Computed values

intermetallic RuPtCuAl3 (space group Amm2) by r²SCAN+SOC -> D(E) averaged from about 0.2 eV below to about 0.2 eV above EF 0.474 states/eV per atom
barium lanthanum iron oxide Ba2LaFeO6 (space group Fm-3m) by PBEsol+U (remark: not the ground state; without LO-TO splitting) -> maximum zone-center phonon frequency (no LO-TO splitting) 651 cm⁻¹
hafnium niobium vanadium sulfide Hf2NbV5S12 (space group P1), under biaxial strain of +2.4% in the (001) plane by DFT-PBEsol (remark: without LO-TO splitting) -> maximum zone-center phonon frequency (no LO-TO splitting) 435 cm⁻¹
intermetallic SrHg3Ga (space group I4mm), [100] axis strained by +1.5%, remaining dimensions unchanged by DFT-PBEsol (remark: without LO-TO splitting) -> maximum zone-center phonon frequency (no LO-TO splitting) 175 cm⁻¹
laitakarite (Bi4Se3), [1-100] axis strained by -4.5%, remaining dimensions unchanged by r²SCAN+D3(BJ) (remark: without LO-TO splitting) -> maximum zone-center phonon frequency (no LO-TO splitting) 176 cm⁻¹
intermetallic Rh3Sn (space group Pm-3m) by DFT (LDA) -> wavenumber of the lowest-lying optical phonon at the Brillouin zone centre (negative if imaginary) 127.3 cm⁻¹
ordered In0.25Ga0.75As0.5Sb0.5 (space group R3m), under biaxial strain of +1.5% in the (11-20) plane by DFT-r2SCAN -> wavenumber of the lowest-lying optical phonon at the Brillouin zone centre (negative if imaginary) 33.97 cm⁻¹
calcium palladium aluminum silicide CaPdAlSi2 (space group I-4m2) by DFT-r2SCAN -> phonon-limited in-plane resistivity ρab at 300 K 13.24 μΩ-cm, phonon contribution to the c-axis resistivity at 300 K 16.99 μΩ-cm, λ 0.275, mean free path le of conduction electrons at 300 K 14.91 nm
Ba2FeO2F2 (space group I4/mmm), in the unit cell of Sr2FeO2F2 by LDA+U -> maximum site-projected spin moment 3.575 μ_B
intermetallic HfNb3Zn4 (space group I4/mmm) by MACE-MPA-0 (machine-learned potential) -> E_f -0.10 eV atom⁻¹
lanthanum copper fluoride LaCu5F8 (space group I-4m2) by r²SCANh+SOC -> computed energy band gap 2.23 eV
rubidium zinc antimonide Rb4ZnSb2 (space group R-3m) by DFT-r2SCAN -> wavenumber of the lowest-lying optical phonon at the Brillouin zone centre (negative if imaginary) 22.58 cm⁻¹
scandium selenide ScSe2 (space group C2/m) by DFT-PBEsol -> a-axis lattice constant 6.417 angstrom, cell length b 12.67 angstrom, c-axis length 3.686 angstrom, ρ_calc 5.474 g/cm3, average nearest-neighbor distance 2.641 angstrom, average distance from Se to its 4 nearest neighbors 2.734 angstrom
potassium thallium barium bromide KTlBa2Br6 (space group R3) by DFT-r2SCAN -> computed energy band gap 4.70 eV
intermetallic Y4LaAl5 (space group P4/mmm) by DFT (LDA) (remark: doubtful: it includes the strain energy of another functional's geometry) -> E_f -0.42 eV atom⁻¹
titanium manganese cobalt germanide TiMnCoGe (space group F-43m) by PET-OMat-S (machine-learned potential) -> bulk modulus 197 GPa